Computed values

When N interstitial at the asymmetric 70° (10 -6 -4 1)/(8 -6 -2 -9) grain boundary in hcp Ru (site at rank 1 of 130 in descending stability according to a machine-learned interatomic potential, solute atoms per area 0.99 nm⁻²) is calculated with PBEsol + Landauer transport (remark: the same calculation in r2SCAN missed its lab check on pure metals' clean boundaries), the specific resistance added to the clean boundary's is -0.028 fΩ m², the specific resistance is 0.734 fΩ m², the mean electron reflection probability (incident from the (10 -6 -4 1) grain) is 50.6 %, the mean electron reflection probability (incident from the (8 -6 -2 -9) grain) is 56.5 % and the Landauer conductance per area is 0.7295 ×10¹⁵ S/m².
We ran r²SCAN + Landauer transport on Ru at the [1-10]-tilt Σ3 (112) coherent twin boundary in body-centered cubic Mo (on Mo sites, solute coverage 8.22 atoms/nm²) (remark: this method missed its lab check on pure metals' clean boundaries; the solute changed the boundary's structure; may not be converged) and found that its specific resistance added to the clean boundary's is 0.105 fΩ m², its specific resistance is 0.765 fΩ m², its mean electron reflection probability is 47.8 % and its Landauer conductance per area is 0.6248 ×10¹⁵ S/m².